Simulation summary

According to DFT-PBEsol, the (110) surface of AlRuMnTi (F-43m) (8.4 Å thick) has a calculated E_gap of 0.00 eV.

According to DFT-HSE06, the (110) surface of Sc3Zn2Ga (P4/mmm) (4.7 Å film) has an electron work function of 3.77 eV.

According to DFT (LDA), a (110) film of NbRh2Al (about 8 Å thick) has a DOS within ~0.2 eV of EF of 0.836 states/eV per atom.

According to DFT-r2SCAN, a neutral tungsten vacancy defect (site 3 of 6) in ordered Ta0.5Nb0.5W7 (Cmmm) (32-atom supercell, referenced to the pure elements) has a formation enthalpy of 3.85 eV.

At the optB88-vdW level, the (001) surface of Ag2ClF2 (Fddd) (9.5 Å thick) shows a DOS within ~0.2 eV of EF of 0.652 states/eV per atom.

According to vdW-DF3-opt2, a neutral interstitial hydrogen atom in ordered In0.75Al0.25Sb (P-1) (32-atom supercell, referenced to the pure elements) (remark: doubtful: it includes the strain energy of another functional's geometry) has a formation enthalpy of 0.74 eV.

According to DFT-PBEsol, a neutral gallium vacancy defect in Ga2ZnSc3 (P4/mmm) (24-atom supercell, referenced to the pure elements) has a formation enthalpy of 1.72 eV.

According to DFT-r2SCAN, TiRu6Si5 (Cmmm) has a V/N of 12.6 Å3/atom.